Calculated properties

| crystal | case | method | remark | result |
|---|---|---|---|---|
| α-cristobalite SiO2(101) with 4.9 single silanols per nm² | reaction O-SiCl3* + H2O2 → O-SiCl2(OOH)* + HCl (co-reactant's ligand exchange; following O-H* + SiCl4 → O-SiCl3* + HCl; the grafted Si is bonded to one O of the surface), 1.63 nm² cell | transition-state theory on r2SCAN+rVV10 | this method missed its lab check on barriers | base-10 log of the elementary-step rate constant, in s⁻¹, from the adsorbed initial state at 300 °C 4.0; base-10 log of the elementary-step rate constant, in s⁻¹, from the adsorbed initial state at 400 °C 5.0 |
| hydroxylated monoclinic HfO2(001), with 7.6 bridging OH per nm² | reaction O-H* + O-Ta(NMe2)4* → (O)2Ta(NMe2)3* + HNMe2 (later ligand exchange; following O-H* + Ta(NMe2)5 → O-Ta(NMe2)4* + HNMe2; the grafted Ta is bonded to two O and one OH of the surface), lateral cell size 1.06 nm² | r2SCAN+rVV10 | charges from the smooth valence density | transition-state Bader charge of the reacting hafnium atom 2.63 e; transition-state Bader charge of the reacting tantalum atom 2.77 e; transition-state Bader charge of the reacting nitrogen atom -1.26 e |